Formula & Symmetry & Functional & Calculated bandgap energy [eV] \\
\hline
trigonal InAl2N3 & P-3m1 & DFT (LDA) & 1.55 \\